Calculated properties

* Hg$_{2}$PbTe$_{4}$Zn (I-4, No. 82): SG4 atomic volume 35 Å3/atom
* Ag$_{2}$Ga$_{2}$Y (I4/mmm, No. 139): PET-OMAD-S (machine-learned potential) atomic volume 19 Å3/atom
* SbScY (P4/nmm, No. 129): PET-MAD-S 1.6 (machine-learned potential) atomic volume 26 Å3/atom
* Ga2In2P3As (Cmm2), P1 order: HSE atomic volume 24 Å3/atom
* CuInLaSe$_{2}$Te (Pm, No. 6): GGA-PBEsol atomic volume 27 Å3/atom
* Ag$_{2}$HgSSnTe$_{3}$ (Cm, No. 8): OFR2 atomic volume 30 Å3/atom
* BeHgZn3Te5 (Imm2): PET-OMAD-S (machine-learned potential) atomic volume 28 Å3/atom
* Al$_{4}$Ca$_{5}$Sn (P4/mmm, No. 123): r²SCAN atomic volume 26 Å3/atom
* Ba3In2Bi4 (C2/m), +0.5% uniaxial strain along [001]: r²SCAN atomic volume 39 Å3/atom
* In2Cu2Hf2Se5S (Pm): MACE-MPA-0 (machine-learned potential) atomic volume 25 Å3/atom
* Sn$_{2}$SrTe$_{3}$ (P-3m1, No. 164): LDA atomic volume 33 Å3/atom
* Hf$_{2}$Sn$_{3}$Ti$_{3}$Zr (Amm2, No. 38): HISS atomic volume 20 Å3/atom
* CuHf (Pm-3m, No. 221): r²SCAN atomic volume 17 Å3/atom
* Ag2LiSbS4 (I-42m): GGA-PBEsol atomic volume 23 Å3/atom
* ZrPdSi (Pnma): PET-MAD-S 1.6+D3(BJ) (machine-learned potential) atomic volume 16 Å3/atom
* Ti4HfSiN2 (P-6m2): SevenNet-0 (machine-learned potential) atomic volume 14 Å3/atom